Simulation summary

When Nb substituting for Ti (next to 3 C and 1 N) in Ti8C3N2 (C2/m) (1 in 16) is calculated with HSE06, the DOS within ~0.4 eV of EF is 0.357 states/eV per atom.
We ran HISS on a sulfur dopant on a fluorine site (SF) (site 1 of 3) in BaBOF3 (P21/c) (1 of 24 replaced) (remark: doubtful: the cell isn't fully relaxed) and found that its calculated widest band gap in the vicinity of the Fermi level is 4.683 eV, its calculated HOMO-LUMO gap is 2.831 eV, its net μ_spin per cell is 1 μB and its largest atomic spin magnetic moment is 0.474 μB.
We ran GGA-PBEsol on Mg8S6TeSe (I-42m) and found that its volume is 24.1 Å³/atom.
We ran r²SCAN on a Mg5TiIr6(001) slab (Immm) (d_slab = 13.0 Å) and found that its work function is 4.18 eV.